WNbO$_{4}$(100) slab (Cmmm), 14.0 Å thick film / r2SCAN / surface energy per unit area 1.5 J m⁻²
Al$_{3}$Cu$_{2}$Ni(10-10) slab (P-3m1), 7.1 Å thick film / optB86b-vdW (remark: doubtful: it includes the strain energy of another functional's geometry) / surface energy per unit area 1.5 J m⁻²
CaN$_{2}$(100) slab (I4/mmm), 5.3 Å thick film / r2SCAN / surface energy per unit area 0.7 J m⁻²
LaH$_{3}$(110) slab (Fm-3m), 11.7 Å thick film / PBE+D3(BJ) (remark: doubtful: it includes the strain energy of another functional's geometry) / surface energy per unit area 1.0 J m⁻²
Al$_{3}$CuTi(11-20) slab (P3m1), 4.2 Å thick film / MACE-MPA-0 (machine-learned potential) / surface energy per unit area 1.2 J m⁻²
zinc-blende GaN(110) slab, 6.4 Å thick film / Stillinger-Weber (force field) / surface energy per unit area 2.4 J m⁻²
chalcopyrite ZnGeP$_{2}$(110) slab, 5.8 Å thick film / PBE / surface energy per unit area 0.8 J m⁻²
Mo$_{3}$CrC$_{2}$N$_{2}$(11-20) slab (P-6m2), 5.6 Å thick film / PBE (remark: doubtful: it includes the strain energy of another functional's geometry) / surface energy per unit area 2.7 J m⁻²
ordered Mo$_{0.75}$W$_{0.25}$Si$_{2}$(010) slab (Immm), 7.8 Å thick film / SevenNet-l3i5 (machine-learned potential) / surface energy per unit area 1.7 J m⁻²
TiO2 (P6222), (10-11) surface, 3.9 Å film / Buckingham (force field) / surface energy per unit area 0.6 J m⁻²; vs measured: TiO2 (rutile, P42/mnm): mean surface energy 2.2 J/m² (calorimetry)
MgSiN2 (P3m1), (11-20) surface, 7.8 Å film / SevenNet-0 (machine-learned potential) / surface energy per unit area 0.9 J m⁻²
CoNiCuAl3 (Amm2), (010) surface, 6.1 Å film / r2SCAN / surface energy per unit area 1.7 J m⁻²
wurtzite InAs(10-10) slab, 11.3 Å thick film / RPBE (remark: doubtful: it includes the strain energy of another functional's geometry) / surface energy per unit area 0.3 J m⁻²; vs measured: InAs (F-43m): surface energy 0.43 J/m² (single crystal, (110) face, indentation)
Pd$_{2}$CaGe$_{2}$(100) slab (I4/mmm), 4.3 Å thick film / PET-OMAD-S (machine-learned potential) / surface energy per unit area 1.0 J m⁻²
Cu3Sn (P63/mmc), (0001) surface, 6.3 Å film / LDA (remark: doubtful: it includes the strain energy of another functional's geometry) / surface energy per unit area 1.6 J m⁻²
LiMoC2 (R-3m), (11-20) surface, 9.2 Å film / r2SCAN / surface energy per unit area 1.0 J m⁻²